First-principles data

DFT (PBEsol) predicts that ScInAl2O6 (Cm) has a ΔH_mix relative to InAlO3 (C2/m) and ScAlO3 (C2/m) of 5.864 meV per atom.